Simulation summary

At the HSE06 level, a (010)-oriented Cu9Ag surface (C2/m) (7.2 Å thick layer) (remark: doubtful: it includes the strain energy of another functional's geometry) shows a surface energy of 1.30 J/m². According to PET-OMat-S (machine-learned potential), a (010)-oriented NbVO4 surface (Pbcn) (17.2 Å thick layer) has a surface energy of 1.11 J/m².